[PBEsol] NaCuSe in P4/nmm, +1% uniaxial strain along [110]: mean ε_trans = -0.330 %
[PBEsol] Mn3NiN in P4/mmm, +0.5% uniaxial strain along [110] (remark: doubtful): mean ε_trans = -0.172 %
[PBE] GaAlO3 in R3c, uniaxially strained by -3% along [0001] (remark: doubtful): mean ε_trans = 0.631 %
[r2SCAN] ZrTiVN3 in P3m1, uniaxially strained by -1.6% along [1-100]: mean ε_trans = 0.425 %
[PBE] Co2Pd in P-3m1, uniaxially strained by +1.5% along [0001]: mean ε_trans = -0.336 %
[PBEsol] VTiCN in P4/mmm, uniaxially strained by -2% along [001]: mean ε_trans = 0.410 %
[PBE] Y3Ni6Si2 in Im-3m, +1.2% uniaxial strain along [111] (remark: doubtful): mean ε_trans = -0.276 %
[PBE] Ni4AgZn5 in P4/mmm, uniaxially strained by -0.75% along [110]: mean ε_trans = 0.301 %